{"formula": "CsPo", "sg": "P63/mmc", "xc": "HSE06 hybrid DFT", "remark": "doubtful: it includes the strain energy of another functional's geometry", "total energy with respect to the Pbam structure [meV per atom]": 2.210}